Calculated properties

monoclinic Si₃Ge₃N₈ (Cc), C_N center (site 4 of 8), 1-in-16 replacement; PBEsol+D3; theoretical ε(lowest unoccupied) − ε(highest occupied): 0.000 eV
CdZnTe2 (R3m), (11-20) surface, 6.8 Å film; PBE+D3(BJ); specific surface energy: 0.46 J/m^2
tetragonal FeCo₂Ni (I-4m2); DFT (PBEsol); density of states within about 0.4 eV of the Fermi energy: 0.923 states/eV per atom; DOS spin polarization near EF: -51.46 %; maximum site-projected spin moment: 2.603 Bohr magnetons
hexagonal NaBaBi(10-10) surface (P-62m), 22.3 Å thick; HSE06@PBE; theoretical minimum vertical band gap: 0.805 eV